DFT results

formula & symmetry & theory & result \\
\hline
Mg$_{30}$SnVO$_{32}$ (magnesium tin vanadium oxide) & P4/mmm, #123 & r2SCAN+U & volume 9.6 Å³ per atom \\
Ca$_{2}$IrO$_{4}$ (calcium iridium oxide) & Pbca, #61 & r2SCAN shifted to the HSE06 gap & refractive index at 589 nm (along a) 0.81; refractive index at 589 nm (along b) 1.09; refractive index at 589 nm (along c) 1.73 \\
C$_{22}$H$_{24}$O$_{2}$ & P$\bar{1}$, #2 & r2SCAN+rVV10 & calculated least direct gap 2.42 eV \\
Sr$_{3}$MoN$_{4}$ (strontium molybdenum nitride) & Pbca, #61 & r2SCAN & mean electron mass 1.30 electron masses \\
BaIrIn$_{4}$ intermetallic & Pmma, #51 & r2SCAN & mean Bader basin volume (Ba) 28.0 Å³; mean Bader basin volume (Ir) 25.4 Å³; mean Bader basin volume (In) 25.1 Å³ \\
Ba$_{2}$Pt intermetallic & R$\bar{3}$m, #166 & r2SCAN+rVV10 & plasma frequency 2.50 eV; rms Fermi velocity 4.93 ×10⁵ m/s; resistivity times mean free path 40.2 ×10⁻¹⁶ Ω m²; lowest plasma frequency 2.47 eV; highest plasma frequency 2.52 eV; resistivity times mean free path along best axis 38.6 ×10⁻¹⁶ Ω m² \\
Ca$_{2}$MnIr$_{3}$Ga$_{4}$ intermetallic & P$\bar{4}$m2, #115 & r2SCAN & quadrupole coupling size (Mn) 42.7 MHz; highest NQR line (Mn) 12.7 MHz \\
CsHgPd2F8 & P-1 & r2SCAN shifted to the HSE06 gap & calculated onset above band gap 0.06 eV; onset of direct absorption at 10 per μm 0.81 eV; direct absorption at 589 nm 0.00 per μm; efficiency of an ideal solar cell 0.5 μm thick by direct absorption 13.2 % \\
PuAm2O6 & P-3m1 & r2SCAN+U & unscreened plasma energy of free electrons 2.08 eV; least unscreened plasma energy over polarisations 1.27 eV; sunlight absorbed by an opaque piece 76 %; daylight through a 10 nm film 87 %; mean interband ε2 from 800 to 2500 nm 5.5 \\
L10 TiGa & P4/mmm & r2SCAN & electrons per atom (filled shells, Ti 3d) 3.0; band centre from the Fermi level (filled shells, Ti 3d) -1.49 eV; electrons per atom (filled shells, Ga 4s) 1.1; band centre from the Fermi level (filled shells, Ga 4s) -7.01 eV; electrons per atom (filled shells, Ga 4p) 2.4; band centre from the Fermi level (filled shells, Ga 4p) -3.26 eV \\
RbK2AgO2 & Pnnm & r2SCAN & energy of formation -1.05 eV per atom \\
Co6GeB2 & Immm & r2SCAN & states at the Fermi level per eV per atom of its element (Co 3d) 0.88; states at the Fermi level per eV per atom of its element (Ge 4s) 0.026; states at the Fermi level per eV per atom of its element (Ge 4p) 0.20; states at the Fermi level per eV per atom of its element (B 2p) 0.18 \\